DFT results

trigonal Ge4TeSSe6 [P3m1] / HSE06 (remark: doubtful: it includes the strain energy of another functional's geometry) / mixing energy relative to Ge$_{2}$SSe$_{3}$ and Ge$_{2}$TeSe$_{3}$ in the P$\bar{3}$m1 structure -9.660 meV atom⁻¹